{"formula": "CoCu8", "sg": "I4/mmm", "case": "(001) surface, 3.6 Å film", "xc": "r²SCAN", "remark": "doubtful: the k-mesh, or the interpolation on it, may be too coarse", "vacuum work function [eV]": 4.6}
{"formula": "AuCs₂As", "sg": "Cmcm, no. 63", "xc": "PBEsol", "bulk modulus [GPa]": 18}
{"formula": "Pd₂RbF₅", "sg": "Imma, no. 74", "case": "neutral V_{F} (site 2 of 2), 32 atoms per supercell, pure elements as reference", "xc": "r2SCAN+SOC", "remark": "doubtful: it includes the strain energy of another functional's geometry", "ΔE_f [eV]": 2.5}
{"formula": "SnGe₅", "sg": "Pmm2, no. 25", "case": "neutral V_{Sn}, 24-atom host supercell, Sn-rich regime", "xc": "r2SCAN+SOC", "remark": "doubtful: it includes the strain energy of another functional's geometry", "ΔE_f [eV]": 2.7}
{"formula": "Ni2AgIn3", "sg": "Cmmm", "xc": "PBEsol", "density of states within about 0.4 eV of the Fermi energy [states/eV per atom]": 0.459}
{"formula": "AlAg₂KF₆", "sg": "R3̄, no. 148", "case": "Pb_{Al}, substituted fraction x = 1/4", "xc": "LDA", "cell spin magnetic moment [μ_B]": 1, "maximum local spin moment [μ_B]": 0.152}
{"formula": "InNi₂Sc₂", "case": "(100)-oriented film, ca. 7 Å thick, in the ordered crystal's own setting, outermost Ni sites occupied by Fe", "xc": "r²SCAN", "net magnetic moment μ [μB per atom]": 0.4}
{"formula": "ZnBeS₂(010)", "sg": "Cm, no. 8", "case": "film 3.6 angstroms in thickness", "xc": "HSE06", "specific surface energy [J m-2]": 0.4}